DFT results

At the r²SCAN level, an O atom (bonded to 4 In; 3.38 Å from the defect) at an O vacancy with one H 2.3 Å away (charge -1; as H on metal; the missing O was bonded to 3 In; the metals nearest to the vacant site are In at 1.3 Å, In at 2.0 Å, In at 2.5 Å, In at 3.7 Å and In at 3.8 Å) in amorphous In-Ga oxide (In:Ga = 3:1) (remark: not checked against measurements; a learned potential made the glass; the structure isn't a minimum in HSE06; it may ionize in a larger cell; metals trap two of the electrons, and in HSE06 such forms are almost never as stable as charge +1; without the cell's charged background, about 0.2 eV higher per unit of positive charge; with the core hole its sign may differ) shows an initial-state O 1s binding-energy shift (relative to its element's mean in the defect-free film) of 0.15 eV and an initial-state O 1s binding-energy shift (relative to the same atom without the defect) of 0.00 eV.
At the r²SCAN level, an O atom (bonded to 2 Ga and 1 Zn; 2.84 Å from the defect) at an O vacancy holding one H (charge -1; as H on metal; the missing O was bonded to 2 Ga and 1 Zn; nearest metals Ga at 1.7 Å, Zn at 2.0 Å, Ga at 2.5 Å, Zn at 3.0 Å and Ga at 3.1 Å) in amorphous Ga-Zn-O with Ga:Zn = 2:1 (remark: not checked against measurements; a learned potential made the glass; metals trap two of the electrons; without the cell's charged background, about 0.2 eV higher per unit of positive charge; with the core hole its sign may differ) shows an initial-state O 1s binding-energy shift (relative to its element's mean in the defect-free film) of 0.14 eV and an initial-state O 1s binding-energy shift (relative to the same atom without the defect) of 0.11 eV.
At the r²SCAN level, an O atom (neighbours Ga at 1.85 Å (which has 4 O), Zn at 1.94 Å (4 O), In at 2.24 Å (5 O); 2.51 Å from the defect) at an O vacancy with one H 2.8 Å away (charge -1; as H on metal; the missing O was bonded to 4 In; the metals nearest to the vacant site are In at 1.7 Å, In at 2.0 Å, In at 2.2 Å, In at 2.4 Å and Ga at 3.4 Å) in amorphous 3:2:1 indium-gallium-zinc oxide (remark: not checked against measurements; a learned potential made the glass; it may ionize in a larger cell; metals trap two of the electrons, and in HSE06 such forms are almost never as stable as charge +1; without the cell's charged background, about 0.2 eV higher per unit of positive charge; with the core hole its sign may differ) shows an initial-state O 1s binding-energy shift (relative to its element's mean in the defect-free film) of -0.35 eV and an initial-state O 1s binding-energy shift (relative to the same atom without the defect) of -0.71 eV.
At the r²SCAN level, an O atom (bonded to 2 Ga and 2 Zn; 2.81 Å from the defect) at an O vacancy (charge 0; the missing O was bonded to 3 Ga; nearest metals Ga at 1.5 Å, Ga at 1.6 Å, Ga at 2.3 Å, Ga at 3.4 Å and Ga at 3.4 Å) in amorphous Ga-Zn oxide (Ga:Zn = 5:1) (remark: not checked against measurements; a learned potential made the glass; with the core hole its sign may differ) shows an initial-state O 1s binding-energy shift (relative to its element's mean in the defect-free film) of 0.13 eV and an initial-state O 1s binding-energy shift (relative to the same atom without the defect) of 0.01 eV.
At the r²SCAN level, an O atom (bonded to 1 In, 2 Ga and 1 Zn; 2.61 Å from the defect) at an O vacancy with one H 2.3 Å away (charge -1; as H on metal; the missing O was bonded to 2 In and 2 Zn; the metals nearest to the vacant site are Zn at 1.6 Å, In at 1.8 Å, Zn at 1.9 Å, In at 2.3 Å and Ga at 3.4 Å) in InGaZnO₄ (amorphous, quench rate = 270 K/ps) (remark: not checked against measurements; a learned potential made the glass; it may ionize in a larger cell; metals trap two of the electrons, and in HSE06 such forms are almost never as stable as charge +1; without the cell's charged background, about 0.2 eV higher per unit of positive charge; with the core hole its sign may differ) shows an initial-state O 1s binding-energy shift (relative to its element's mean in the defect-free film) of 0.13 eV and an initial-state O 1s binding-energy shift (relative to the same atom without the defect) of 0.04 eV.
At the r²SCAN level, an O atom (bonded to 2 In and 1 Zn; 3.79 Å from the defect) at interstitial H (charge -1; as a hydroxyl; nearest metals Zn at 2.5 Å, Zn at 2.6 Å, Zn at 2.7 Å, Zn at 2.7 Å and In at 2.9 Å) in amorphous In-Zn-O with In:Zn = 1:3 (remark: not checked against measurements; a learned potential made the glass; it may ionize in a larger cell; metals trap two of the electrons, and in HSE06 such forms are almost never as stable as charge +1; includes a lasting rearrangement of the glass; without the cell's charged background, about 0.2 eV higher per unit of positive charge; with the core hole its sign may differ) shows an initial-state O 1s binding-energy shift (relative to its element's mean in the defect-free film) of -0.28 eV and an initial-state O 1s binding-energy shift (relative to the same atom without the defect) of 0.00 eV.
At the r²SCAN level, an O atom (of a hydroxyl; neighbours Zn at 1.99 Å (which has 4 O), In at 2.15 Å (5 O), Zn at 2.32 Å (5 O); H at 0.987 Å; 0.99 Å from the defect) at interstitial H (charge +1; as a hydroxyl; nearest metals Zn at 2.3 Å, Zn at 2.4 Å, In at 2.7 Å, Zn at 2.9 Å and In at 2.9 Å) in amorphous In-Zn-O with In:Zn = 2:1 (remark: not checked against measurements; a learned potential made the glass; without the cell's charged background, about 0.2 eV higher per unit of positive charge; with the core hole its sign may differ) shows an initial-state O 1s binding-energy shift (relative to its element's mean in the defect-free film) of 1.12 eV and an initial-state O 1s binding-energy shift (relative to the same atom without the defect) of 1.38 eV.
According to r²SCAN, an O atom (bonded to 1 Ga and 3 Zn; 3.84 Å from the defect) at interstitial H (charge -1; as a hydroxyl; nearest metals Zn at 2.4 Å, Zn at 2.5 Å, Ga at 2.6 Å, Zn at 2.7 Å and Ga at 3.2 Å) in amorphous Ga-Zn oxide (Ga:Zn = 1:2) (remark: not checked against measurements; a learned potential made the glass; the structure isn't a minimum in HSE06; metals trap two of the electrons, and in HSE06 such forms are almost never as stable as charge +1; includes a lasting rearrangement of the glass; without the cell's charged background, about 0.2 eV higher per unit of positive charge; with the core hole its sign may differ) has an initial-state O 1s binding-energy shift (relative to its element's mean in the defect-free film) of 0.40 eV and an initial-state O 1s binding-energy shift (relative to the same atom without the defect) of 0.12 eV.
According to r²SCAN, an O atom (bonded to 3 In and 1 Ga; 3.97 Å from the defect) at an O vacancy holding two H (charge 0; as two H on metals; the missing O was bonded to 2 In and 2 Ga; nearest metals In at 1.9 Å, Ga at 2.1 Å, In at 2.1 Å, Ga at 2.9 Å and Ga at 3.4 Å) in amorphous In-Ga oxide (In:Ga = 2:1) (remark: not checked against measurements; a learned potential made the glass; includes a lasting rearrangement of the glass; with the core hole its sign may differ) has an initial-state O 1s binding-energy shift (relative to its element's mean in the defect-free film) of 0.10 eV and an initial-state O 1s binding-energy shift (relative to the same atom without the defect) of -0.23 eV.
According to r²SCAN, an O vacancy holding one H (charge -1; with two electrons trapped on metals) in glassy In₂O₃ (remark: not checked against measurements; a learned potential made the glass; without the cell's charged background, about 0.2 eV higher per unit of positive charge; with the core hole its sign may differ; most sites may ionize in a larger cell; some sites aren't minima in HSE06; some sites include a lasting rearrangement of the glass; most sites are probably less stable than at charge +1) has an initial-state O 1s binding-energy shift (averaged over the O within 4 Å of the defect, relative to the same atoms without it, mean over 9 sites) of -0.03 eV, an initial-state O 1s binding-energy shift (averaged over the O within 4 Å of the defect, relative to the same atoms without it, lowest of 9 sites) of -0.10 eV and an initial-state O 1s binding-energy shift (averaged over the O within 4 Å of the defect, relative to the same atoms without it, highest of 9 sites) of 0.03 eV.
According to r²SCAN, an O atom (bonded to 3 Ga; 3.46 Å from the defect) at an O vacancy with one H 2.2 Å away (charge -1; as H on metal; the missing O was bonded to 3 Ga; the metals nearest to the vacant site are Ga at 1.5 Å, Ga at 1.6 Å, Ga at 2.2 Å, In at 3.2 Å and Ga at 3.4 Å) in amorphous In-Ga-O with In:Ga = 1:5 (remark: not checked against measurements; a learned potential made the glass; metals trap two of the electrons, and in HSE06 such forms are almost never as stable as charge +1; without the cell's charged background, about 0.2 eV higher per unit of positive charge; with the core hole its sign may differ) has an initial-state O 1s binding-energy shift (relative to its element's mean in the defect-free film) of -0.28 eV and an initial-state O 1s binding-energy shift (relative to the same atom without the defect) of -0.18 eV.
At the r²SCAN level, an O atom (bonded to 1 In, 1 Ga and 1 Zn; 2.75 Å from the defect) at an O vacancy (charge 0; the missing O was bonded to 2 In, 1 Ga and 1 Zn; nearest metals Zn at 1.7 Å, Ga at 1.7 Å, In at 2.4 Å, In at 2.4 Å and Ga at 3.3 Å) in amorphous 4:1:1 indium-gallium-zinc oxide (remark: not checked against measurements; a learned potential made the glass; with the core hole its sign may differ) shows an initial-state O 1s binding-energy shift (relative to its element's mean in the defect-free film) of 0.16 eV and an initial-state O 1s binding-energy shift (relative to the same atom without the defect) of 0.30 eV.
At the r²SCAN level, an O atom (bonded to 1 In, 1 Ga and 2 Zn; 2.56 Å from the defect) at two interstitial H from a split H2 (charge 0; as one H on metal and a hydroxyl; the metals nearest to either H are In at 1.9 Å, Zn at 2.4 Å, Zn at 2.4 Å, Zn at 2.5 Å and Zn at 2.5 Å) in amorphous 2:1:2 indium-gallium-zinc oxide (remark: not checked against measurements; a learned potential made the glass; with the core hole its sign may differ) shows an initial-state O 1s binding-energy shift (relative to its element's mean in the defect-free film) of -0.23 eV and an initial-state O 1s binding-energy shift (relative to the same atom without the defect) of -0.35 eV.
At the r²SCAN level, an O atom (bonded to 3 Ga; 2.92 Å from the defect) at interstitial H (charge -1; as a hydroxyl; nearest metals Zn at 2.4 Å, Ga at 2.5 Å, Ga at 2.6 Å, Zn at 2.6 Å and Ga at 2.9 Å) in amorphous Ga-Zn-O with Ga:Zn = 1:1 (remark: not checked against measurements; a learned potential made the glass; metals trap two of the electrons; without the cell's charged background, about 0.2 eV higher per unit of positive charge; with the core hole its sign may differ) shows an initial-state O 1s binding-energy shift (relative to its element's mean in the defect-free film) of -0.02 eV and an initial-state O 1s binding-energy shift (relative to the same atom without the defect) of -0.16 eV.
According to r²SCAN, an O atom (bonded to 2 In and 2 Ga; to 2 In and 1 Ga without the defect; 2.48 Å from the defect) at an O vacancy holding one H (charge -1; as H on metal; the missing O was bonded to 3 Ga; nearest metals Ga at 1.9 Å, Ga at 2.1 Å, Ga at 2.4 Å, Ga at 2.7 Å and Ga at 3.4 Å) in amorphous In-Ga-O with In:Ga = 1:2 (remark: not checked against measurements; a learned potential made the glass; it may ionize in a larger cell; metals trap two of the electrons, and in HSE06 such forms are almost never as stable as charge +1; without the cell's charged background, about 0.2 eV higher per unit of positive charge; with the core hole its sign may differ) has an initial-state O 1s binding-energy shift (relative to its element's mean in the defect-free film) of 0.20 eV and an initial-state O 1s binding-energy shift (relative to the same atom without the defect) of 0.20 eV.
At the r²SCAN level, an O atom (bonded to 3 In and 1 Zn; to 4 In and 1 Zn without the defect; 3.30 Å from the defect) at an O vacancy (charge 0; the missing O was bonded to 3 In; nearest metals In at 2.0 Å, In at 2.3 Å, In at 2.6 Å, Zn at 3.2 Å and Zn at 3.3 Å) in amorphous In-Zn oxide (In:Zn = 1:1) (remark: not checked against measurements; a learned potential made the glass; it may ionize in a larger cell; with the core hole its sign may differ) shows an initial-state O 1s binding-energy shift (relative to its element's mean in the defect-free film) of 0.33 eV and an initial-state O 1s binding-energy shift (relative to the same atom without the defect) of -0.06 eV.